Computed values

r²SCAN+rVV10 run on Na3Mn2Te4 (C2/c) finished: number of 3d electrons per manganese atom in filled states = 5.4, mean energy of the filled manganese 3d states measured from the Fermi level = -3.13 eV, number of 5s electrons per tellurium atom in filled states = 1.8, mean energy of the filled tellurium 5s states measured from the Fermi level = -10.65 eV, number of 5p electrons per tellurium atom in filled states = 5.0, mean energy of the filled tellurium 5p states measured from the Fermi level = -2.09 eV
r2SCAN run on Sr2Pt4Sn3Si (P-4m2) finished: number of 5d electrons per platinum atom in filled states = 9.1, mean energy of the filled platinum 5d states measured from the Fermi level = -3.53 eV, number of 5s electrons per tin atom in filled states = 1.5, mean energy of the filled tin 5s states measured from the Fermi level = -7.85 eV, number of 5p electrons per tin atom in filled states = 2.9, mean energy of the filled tin 5p states measured from the Fermi level = -3.38 eV
r2SCAN run on D022 TiAl3 (I4/mmm) finished: number of 3d electrons per titanium atom in filled states = 3.1, mean energy of the filled titanium 3d states measured from the Fermi level = -1.43 eV, number of 3p electrons per aluminum atom in filled states = 2.2, mean energy of the filled aluminum 3p states measured from the Fermi level = -3.53 eV
r²SCAN+U run on monoclinic CuAg3F6 (P2_1/c) finished: number of 4d electrons per silver atom in filled states = 9.7, DOS-weighted average of E − E_VBM over occupied Ag 4d states = -1.19 eV, number of 3d electrons per copper atom in filled states = 9.1, DOS-weighted average of E − E_VBM over occupied Cu 3d states = -3.46 eV, number of 2p electrons per fluorine atom in filled states = 5.7, DOS-weighted average of E − E_VBM over occupied F 2p states = -3.73 eV
r2SCAN run on orthorhombic IrPdCuS4 (Imma) finished: number of 3d electrons per copper atom in filled states = 9.6, mean energy of the filled copper 3d states measured from the Fermi level = -2.45 eV, number of 4d electrons per palladium atom in filled states = 8.6, mean energy of the filled palladium 4d states measured from the Fermi level = -4.30 eV, number of 5d electrons per iridium atom in filled states = 7.5, mean energy of the filled iridium 5d states measured from the Fermi level = -3.09 eV
r²SCAN+rVV10 run on monoclinic C16H18FNO2 (C2) finished: number of 2p electrons per carbon atom in filled states = 2.8, DOS-weighted average of E − E_VBM over occupied C 2p states = -4.60 eV, number of 1s electrons per hydrogen atom in filled states = 0.7, DOS-weighted average of E − E_VBM over occupied H 1s states = -5.61 eV, number of 2p electrons per oxygen atom in filled states = 4.7, DOS-weighted average of E − E_VBM over occupied O 2p states = -2.78 eV
r2SCAN run on orthorhombic In3Pt2ScY2 (Amm2) finished: number of 4d electrons per yttrium atom in filled states = 2.1, mean energy of the filled yttrium 4d states measured from the Fermi level = -2.65 eV, number of 3d electrons per scandium atom in filled states = 1.7, mean energy of the filled scandium 3d states measured from the Fermi level = -2.34 eV, number of 5d electrons per platinum atom in filled states = 9.0, mean energy of the filled platinum 5d states measured from the Fermi level = -3.56 eV
r2SCAN run on hexagonal In3MgY5 (P6_3/mcm) finished: number of 4d electrons per yttrium atom in filled states = 2.1, mean energy of the filled yttrium 4d states measured from the Fermi level = -1.50 eV, number of 5s electrons per indium atom in filled states = 1.2, mean energy of the filled indium 5s states measured from the Fermi level = -5.68 eV, number of 5p electrons per indium atom in filled states = 2.6, mean energy of the filled indium 5p states measured from the Fermi level = -1.66 eV
r2SCAN run on huntite-type YGa3B4O12 (R32) finished: number of 4d electrons per yttrium atom in filled states = 1.0, DOS-weighted average of E − E_VBM over occupied Y 4d states = -3.12 eV, number of 4s electrons per gallium atom in filled states = 0.5, DOS-weighted average of E − E_VBM over occupied Ga 4s states = -6.62 eV, number of 4p electrons per gallium atom in filled states = 0.8, DOS-weighted average of E − E_VBM over occupied Ga 4p states = -4.47 eV
r2SCAN run on TaFeRhGa (F-43m) finished: number of 5d electrons per tantalum atom in filled states = 3.9, mean energy of the filled tantalum 5d states measured from the Fermi level = -3.20 eV, number of 3d electrons per iron atom in filled states = 6.9, mean energy of the filled iron 3d states measured from the Fermi level = -1.95 eV, number of 4d electrons per rhodium atom in filled states = 8.2, mean energy of the filled rhodium 4d states measured from the Fermi level = -3.61 eV
r2SCAN run on rhombohedral GaCo8Zr3 (R3m) finished: number of 4d electrons per zirconium atom in filled states = 3.2, mean energy of the filled zirconium 4d states measured from the Fermi level = -2.70 eV, number of 3d electrons per cobalt atom in filled states = 7.8, mean energy of the filled cobalt 3d states measured from the Fermi level = -2.49 eV, number of 4s electrons per gallium atom in filled states = 1.3, mean energy of the filled gallium 4s states measured from the Fermi level = -7.27 eV
r²SCAN+rVV10 run on C15H12Cl2N2O3 (Cc) finished: number of 2p electrons per carbon atom in filled states = 2.6, DOS-weighted average of E − E_VBM over occupied C 2p states = -5.12 eV, number of 1s electrons per hydrogen atom in filled states = 0.6, DOS-weighted average of E − E_VBM over occupied H 1s states = -6.07 eV, number of 2p electrons per oxygen atom in filled states = 4.5, DOS-weighted average of E − E_VBM over occupied O 2p states = -4.27 eV